DFT results

Ni3Al2 (space group Fdd2), (100) surface, 8.4 Å film | DFT (PBEsol) | near-Fermi-level density of states (DOS, window half-width ≈ 0.2 eV): 0.682 states/eV per atom
Zr5Fe2Pd (space group I4/mcm), Mo-for-Fe substitution, site fraction 1/8 | MS-B86bl | near-Fermi-level density of states (DOS, window half-width ≈ 0.4 eV): 0.930 states/eV per atom
IrCuAl2 (space group Fm-3m), Ga-for-Al substitution, site fraction 1/16 | r2SCAN meta-GGA | ΔE_sub: 0.87 eV
Zr2Zn3 (space group P4/mbm) | MACE-MPA-0 (machine-learned potential) | formation energy: -0.24 eV per atom
PbSn2SSe2 (space group I4/mmm), (110) surface, 14.8 Å film | DFT (PBEsol) (remark: doubtful: the gap is so narrow that the bands may be crossed or inverted) | calculated E_g: 0.07 eV
titanium disulfide (TiS2) (space group I41/amd), Mo-for-Ti substitution, site fraction 1/8 | HSE06 hybrid DFT (remark: doubtful: it includes the strain energy of another functional's geometry) | ΔE_sub: 3.24 eV
Sc3ZnAl3Si2 (space group P-62m) | WC | near-Fermi-level density of states (DOS, window half-width ≈ 0.2 eV): 0.534 states/eV per atom
Cd4HgSeTe4 (space group Cm), (010) surface, 9.1 Å film | r²SCAN+D3(BJ)+SOC (remark: doubtful: it includes the strain energy of another functional's geometry) | E_surf: 0.34 J/m2
NbW3S2Se6 (space group Imm2), neutral Se on the W site (next to 4 S and 2 Se), supercell of 24 atoms | DFT-LDA | near-Fermi-level density of states (DOS, window half-width ≈ 0.4 eV): 0.243 states/eV per atom
niobium diselenide (NbSe2) (space group P63/mmc), Sn-for-Nb substitution (site 2 of 2), site fraction 1/12 | MACE-MPA-0 (machine-learned potential) (remark: doubtful: it includes the strain energy of another functional's geometry) | ΔE_sub: 3.17 eV
Ni5Al (space group P-62m), (10-10)-oriented surface, 7.4 Å thin film | r2SCAN meta-GGA | net magnetic moment μ: 0.46 μ_B/atom
BSe (space group P-3m1), sheet, 3 layers | r²SCAN+D4 | cleavage energy: 0.22 J/m2
La4Ag3Sn (space group I4/mmm), Bi-for-Sn substitution, site fraction 1/4 | HSE06 hybrid DFT | near-Fermi-level density of states (DOS, window half-width ≈ 0.4 eV): 0.818 states/eV per atom
CaInAlS4 (space group Cmcm), neutral Ca-on-In antisite, 28-atom cell | rev-vdW-DF2 (remark: doubtful) | total spin moment per cell: 0.328 Bohr magnetons | largest local magnetic moment (spin contribution): 0.085 Bohr magnetons
Sr2FeAlO6 (space group P4/mmm), Zn substituting for Al, 1 in 4 | HSE06 hybrid DFT (remark: doubtful: it includes the strain energy of another functional's geometry) | ΔE_sub: 6.49 eV
Sc3In2AlN6 (space group P2/m), neutral N vacancy defect (next to 2 In and 4 Sc), supercell of 24 atoms | r2SCAN meta-GGA | average outward displacement of the defect's nearest neighbors: 0.003 Å | maximum host-atom displacement: 0.201 Å